Calculated properties

r2SCAN meta-GGA predicts that an O atom (bonded to 3 In; 3.35 Å from the defect) at interstitial H (charge +1; as a hydroxyl; nearest metals Zn at 2.3 Å, In at 2.6 Å, In at 2.7 Å, In at 2.8 Å and In at 3.0 Å) in amorphous In-Zn oxide (In:Zn = 2:1) (remark: such values missed their lab check; a learned potential made the glass) has a quadrupole coupling C_Q of ¹⁷O of 3.32 MHz and a field-gradient asymmetry η of 0.38.
r2SCAN meta-GGA gives an O atom (bonded to 1 In and 3 Ga; to 1 In and 2 Ga without the defect; 2.38 Å from the defect) at an O vacancy (charge 0; the missing O was bonded to 2 In and 2 Ga; nearest metals Ga at 1.0 Å, Ga at 2.2 Å, In at 2.2 Å, In at 2.8 Å and Ga at 3.2 Å) in amorphous In-Ga oxide (In:Ga = 1:5) (remark: such values missed their lab check; a learned potential made the glass) a quadrupole coupling C_Q of ¹⁷O of -2.75 MHz and a field-gradient asymmetry η of 0.52.
LAK on r²SCAN geometries predicts that an O atom (bonded to 4 In; 2.36 Å from the defect) at interstitial H (charge +1; as a hydroxyl; nearest metals Ga at 2.3 Å, In at 2.7 Å, In at 2.7 Å, In at 2.9 Å and In at 2.9 Å) in amorphous In-Ga-Zn oxide (In:Ga:Zn = 3:1:2) (remark: such values missed their lab check; a learned potential made the glass; includes a lasting rearrangement of the glass) has a quadrupole coupling C_Q of ¹⁷O of -2.85 MHz.
r²SCAN with semicore states predicts that an O atom (bonded to 4 In at 2.14 to 2.33 Å) in a-InGaO (In:Ga = 3:1) (defect-free, quenched sample 8) (remark: such values missed their lab check; a learned potential made the glass) has a quadrupole coupling C_Q of ¹⁷O of 1.20 MHz.
r2SCAN meta-GGA gives an O atom (bonded to 1 In and 2 Zn; 3.02 Å from the defect) at an O vacancy holding one H (charge -1; as H on metal; the missing O was bonded to 1 In, 1 Ga and 2 Zn; nearest metals Zn at 1.8 Å, Zn at 1.9 Å, Ga at 2.1 Å, In at 2.4 Å and In at 3.4 Å) in a-In–Ga–Zn–O with cation ratio In:Ga:Zn = 2:3:1 (remark: such values missed their lab check; a learned potential made the glass; metals trap two of the electrons, and in HSE06 such forms are almost never as stable as charge +1) a quadrupole coupling C_Q of ¹⁷O of 3.04 MHz and a field-gradient asymmetry η of 0.39.
r2SCAN meta-GGA gives an O atom (bonded to 1 In and 2 Ga; 2.27 Å from the defect) at interstitial H (charge +1; as a hydroxyl; nearest metals Ga at 2.4 Å, Zn at 2.5 Å, Ga at 2.8 Å, Zn at 2.9 Å and Ga at 3.1 Å) in amorphous In-Ga-Zn oxide (In:Ga:Zn = 3:2:1) (remark: such values missed their lab check; a learned potential made the glass) a quadrupole coupling C_Q of ¹⁷O of 4.50 MHz and a field-gradient asymmetry η of 0.27.
LAK on r²SCAN geometries predicts that an O atom (of a hydroxyl; neighbours In at 2.16 Å (which has 5 O), In at 2.21 Å (6 O); H at 0.971 Å; 0.97 Å from the defect) at interstitial H (charge -1; as a hydroxyl; nearest metals In at 2.8 Å, In at 2.9 Å, Ga at 2.9 Å, In at 3.0 Å and In at 3.1 Å) in a-InGaO (In:Ga = 2:1) (remark: such values missed their lab check; a learned potential made the glass; metals trap two of the electrons, and in HSE06 such forms are almost never as stable as charge +1; includes a lasting rearrangement of the glass; the sign means little, as η is near 1) has a quadrupole coupling C_Q of ¹⁷O of -6.25 MHz and a field-gradient asymmetry η of 0.79.
r2SCAN meta-GGA predicts that an O atom (bonded to 1 In and 2 Zn; 3.68 Å from the defect) at interstitial H (charge +1; as a hydroxyl; nearest metals Zn at 2.5 Å, Zn at 2.6 Å, Zn at 2.6 Å, In at 2.6 Å and In at 2.8 Å) in amorphous In-Zn oxide (In:Zn = 1:1) (remark: such values missed their lab check; a learned potential made the glass; the sign means little, as η is near 1) has a quadrupole coupling C_Q of ¹⁷O of 4.14 MHz and a field-gradient asymmetry η of 0.92.